According to r2SCAN, LiTaRuSi [F-43m] has an electron band mass of 0.35 m0.

According to r2SCAN, monoclinic Li2Ga2SiS6 [Cc] has an electron band mass of 0.47 m0.

At the LDA level, triclinic BeAg2GeTe3S [P1] shows an electron band mass of 0.25 m0.

At the TPSS level, orthorhombic CsInTe2 [Ama2] shows an electron band mass of 0.83 m0.

According to PBEsol, Ba2CdS3 [Pnma] has an electron band mass of 0.69 m0.

According to r2SCAN, triclinic CdGaAlSe3Te [P1] has an electron band mass of 0.19 m0.

According to PBEsol, hexagonal La2O3 (remark: doubtful) has an electron band mass of 1.35 m0.

According to LAK, double perovskite Ba2ZnMoO6 has an electron band mass of 1.53 m0.

At the rVV10 level, monoclinic C6H10F6N2Si [P2/c] (at 8 GPa) shows an electron band mass of 1.58 m0.

According to r2SCAN+rVV10, monoclinic C6H8Cl2N2Pd [P2/c] (+2% biaxial strain in the (010) plane, other dimensions held) has an electron band mass of 1.74 m0.

At the HSE06+D3(BJ) level, C6H8N2O2 [P21/c] (at 8 GPa) shows an electron band mass of 1.92 m0.

At the r2SCAN level, trigonal MgHg2Zn3Te6 [P3m1] (-3.6% biaxial strain in the (10-10) plane, other dimensions held) shows an electron band mass of 0.09 m0.

According to HSE06, triclinic Mo2O2ICl7 [P1] has an electron band mass of 1.48 m0.

According to r2SCAN, 2H-YCuO2 [P63/mmc] (+2.4% biaxial strain in the (10-10) plane, other dimensions held) has an electron band mass of 0.71 m0.

According to PBEsol, tetragonal Ba2SrSn2O7 [I4/mmm] has an electron band mass of 0.35 m0.

According to r2SCAN, tetragonal CaZrPb2O6 [P4mm] has an electron band mass of 0.29 m0.